Calculated properties

Task: estimate the WC result for cesium silver telluride (CsAgTe) (P63/mmc, hexagonal).
Answer: min. optical phonon freq. at Γ (imag. as negative) 34.71 cm⁻¹

Q: What does PET-OMat-S (machine-learned potential) give for the Sr-Mg-Sc compound SrMg4Sc (F-43m, cubic)?
A: The min. optical phonon freq. at Γ (imag. as negative) is 103.0 cm⁻¹.

Q: What does PET-OMat-S (machine-learned potential) give for the V-Au-Cu compound V3AuCu (I4mm, tetragonal)?
A: The min. optical phonon freq. at Γ (imag. as negative) is 109.6 cm⁻¹.

Task: estimate the r²SCAN result for bismuth molybdenum nitride (BiMoN3) (Cmcm, orthorhombic).
Answer: min. optical phonon freq. at Γ (imag. as negative) 18.98 cm⁻¹

Q: What does HSE give for HfSc3Co2 (Fmm2)?
A: The min. optical phonon freq. at Γ (imag. as negative) is 105.3 cm⁻¹.

Q: What does HSE give for Mo2TiSi2C5 (P3m1, trigonal)?
A: The min. optical phonon freq. at Γ (imag. as negative) is 40.45 cm⁻¹.

Q: What does HISS give for magnesium rhodium antimonide (MgRhSb) (F-43m, cubic)?
A: The min. optical phonon freq. at Γ (imag. as negative) is 172.8 cm⁻¹.

Q: What does HSE give for the Ca-Ni-Zn compound CaNi2Zn2 (I4/mmm, tetragonal)?
A: The min. optical phonon freq. at Γ (imag. as negative) is 104.2 cm⁻¹.